Simulation summary

Crystal & Space group & Case & Functional & Remark & Result \\
\hline
Nb2Cu(101) slab & I4/mcm, tetragonal & t_film = 3.8 Å & v2-sregTM & - & work function 4.26 eV \\
SrRh2Zn & R-3m, rhombohedral & - & GAM & - & calculated band gap 0.00 eV \\
MgHg3Zn2Te6 & P3m1, trigonal & substitutional Al impurity at the Hg site (site 1 of 3), 1 in every 9 substituted & DFT (r2SCAN) & - & lattice constant a 4.527 Å; lattice constant c 22.18 Å; mean distance from the doped site to its 4 nearest neighbours 2.640 Å; change in volume per atom -0.129 % \\
Y3MnAlS7 & P6_3, hexagonal & - & DFT-PBEsol & - & net spin moment of the cell 10 μB; largest spin moment on one atom 4.113 μB \\
TaAu5(10-10) slab & P-62m, hexagonal & t_film = 17.1 Å & DFT (r2SCAN) & - & density of states within about 0.2 eV of the Fermi level 0.476 states/eV per atom \\
Ir2ZnGa & Fm-3m, cubic & substitutional Si impurity at the Ga site, 1 in every 8 substituted & SevenNet-l3i5 (machine-learned potential) & - & substitution energy -0.34 eV \\
InAl4GaTe3Se3 & Cm, monoclinic & - & PET-OMAD-S+D3(BJ) (machine-learned potential) & - & energy of formation -0.38 eV per atom \\
NiAg8 & I4/mmm & - & BEEF-vdW & doubtful: it includes the strain energy of another functional's geometry & energy of formation 0.10 eV per atom \\
RbAlS2 & Ama2 & - & SevenNet-0+D3(BJ) (machine-learned potential) & - & volume 30.5 Å³ per atom \\
RuGa2(001) slab & Fddd, orthorhombic & t_film = 6.5 Å & DFT (r2SCAN) & - & surface energy 1.81 J/m² \\
face-centered cubic iridium & - & - & HSEsol & - & density of states within about 0.4 eV of the Fermi level 0.637 states/eV per atom \\
Zr5Te6 & P-3m1, trigonal & substitutional Pb impurity at the Zr site (site 4 of 4), 1 in every 15 substituted & hybrid DFT (HSE06) & - & density of states within about 0.4 eV of the Fermi level 0.444 states/eV per atom \\
Rb3Li3ZnCd2S6 & F222, orthorhombic & - & evGW0@r2SCAN & - & calculated band gap 3.94 eV \\
TaW2Mo & Imm2 & (010) surface, 4.5 Å film & r2SCAN+SOC & - & density of states within about 0.2 eV of the Fermi level 1.081 states/eV per atom \\
FeCoPt4Ni2 & I4/mmm & (100) surface, 3.8 Å film & DFT-PBEsol & - & density of states within about 0.2 eV of the Fermi level 1.513 states/eV per atom; spin polarisation near the Fermi level -59.92 %; largest spin moment on one atom 3.148 μB \\
Ag4In & R-3m & (0001) surface, 11.7 Å film & mBEEF & - & work function 4.38 eV \\